- Hf2Ta3C5 (C2/m), neutral C vacancy (site 1 of 3), 30-atom cell, from the pure elements: DFT-PBE formation enthalpy 0.78 eV
- M'-type TaYO4, neutral point defect Va(Y), pure-element reservoirs, 24-atom supercell: PET-OMat-S (machine-learned potential) formation enthalpy 14.13 eV
- Bi2Te3 (R-3m), neutral point defect Va(Bi), +1% biaxial (0001) strain, 35-atom supercell, Bi-rich conditions: DFT-PBE (remark: doubtful: it includes the strain energy of another functional's geometry) formation enthalpy 1.88 eV
- ordered In0.5Al0.5P (P-4m2), neutral point defect Va(P) (next to 4 Al), pure-element reservoirs, 32-atom supercell: DFT (LDA) (remark: doubtful: it includes the strain energy of another functional's geometry) formation enthalpy 4.35 eV
- PtPdSe2S2 (P-1), neutral S-on-Se antisite (next to 2 Pd and 1 Se), 24-atom cell, from the pure elements: rev-vdW-DF2 formation enthalpy -0.21 eV
- VTiHfN3 (P3m1), neutral point defect Va(Ti), pure-element reservoirs, 24-atom supercell: DFT-r2SCAN formation enthalpy 2.64 eV
- ordered Mg0.5Zn0.5O (P3m1), neutral point defect Va(O) (site 5 of 6), pure-element reservoirs, 48-atom supercell: DFT-PBEsol formation enthalpy 5.27 eV
- AlGaInN3 (P3m1), neutral point defect Va(Ga) (site 1 of 2), pure-element reservoirs, 36-atom supercell: SevenNet-l3i5+D3(BJ) (machine-learned potential) formation enthalpy 7.43 eV
- ordered Ti2Ga0.5Al0.5C (P-6m2), neutral point defect Va(Ga), pure-element reservoirs, 32-atom supercell: AM05 (remark: doubtful: it includes the strain energy of another functional's geometry) formation enthalpy 3.02 eV
- Y2TeSe (R-3m), neutral Se vacancy, 28-atom cell, from the pure elements: WC (remark: doubtful: it includes the strain energy of another functional's geometry) formation enthalpy 4.39 eV
- Sn3SiO8 (Cmmm), neutral O vacancy (next to 1 Si), 24-atom cell, from the pure elements: DFT-PBE formation enthalpy 3.64 eV
- Na2PS3 (C2/m), neutral Na vacancy (site 2 of 2), 36-atom cell, from the pure elements: DFT-PBE (remark: doubtful: it includes the strain energy of another functional's geometry) formation enthalpy 3.00 eV